Compound; Space group; Case; Method; Remark; Result
o-hafnium oxide; Pca21, orthorhombic; complex of a C-on-O substitution and a H interstitial, charge 0, spin 1/2, on the O site with 3 Hf at a mean 2.10 Å, about C1 symmetry, nucleus: O with 4 Hf at 2.14 to 2.28 Å and 1 H at 2.34 Å, 2.73 Å from the atom with the most spin; PBEsol on HSE06 geometries; "this charge is never the stable one; the electron may be partly the host's own"; "isotropic part of the ¹⁷O hyperfine tensor -6.43 MHz; ¹⁷O anisotropic hfi parameter (A∥ − a)/2 -3.77 MHz; e²qQ/h for ¹⁷O -1.36 MHz; net unpaired spin inside the atomic Voronoi polyhedron 0.023 electrons"
ordered Hf0.5Zr0.5O2; Pc, monoclinic; complex of an Al-on-Zr substitution and a H interstitial, polar orthorhombic phase, Hf and Zr in alternate (001) planes, charge +1, spin 1/2, about C1 symmetry, nucleus: O with 1 Zr at 2.04 Å, 1 Hf at 2.11 Å and 1 O at 2.28 Å, with the most spin; DFT-HSE06; a lower, rearranged state exists; "isotropic part of the ¹⁷O hyperfine tensor -44.5 MHz; ¹⁷O anisotropic hfi parameter (A∥ − a)/2 -97.8 MHz; e²qQ/h for ¹⁷O -10.5 MHz; electric field gradient asymmetry parameter 0.28; net unpaired spin inside the atomic Voronoi polyhedron 0.619 electrons; site-projected net spin of s character (PAW sphere) 0.010 electrons"
sapphire (alumina); -; complex of a C-on-O substitution and a La-on-Al substitution, charge +1, spin 1/2, about C1 symmetry, nucleus: O with 1 C at 1.45 Å and 2 Al at 1.86 to 1.98 Å, 1.45 Å from the atom with the most spin; DD-PBE0 on HSE06 geometries; this charge is never the stable one; "isotropic part of the ¹⁷O hyperfine tensor -8.75 MHz; ¹⁷O anisotropic hfi parameter (A∥ − a)/2 -11.9 MHz; e²qQ/h for ¹⁷O -8.64 MHz; net unpaired spin inside the atomic Voronoi polyhedron 0.062 electrons"
monoclinic zirconia; P21/c, monoclinic; complex of a Si-on-Zr substitution and interstitial O, charge -1, spin 1/2, about C1 symmetry, nucleus: O with 3 Zr at 2.09 to 2.15 Å, 2.66 Å from the atom with the most spin; r2SCAN on HSE06 geometries; "this charge is never the stable one; in a test radical the isotropic part was over 25% off the all-electron value"; "isotropic part of the ¹⁷O hyperfine tensor -7.50 MHz; ¹⁷O anisotropic hfi parameter (A∥ − a)/2 -2.78 MHz"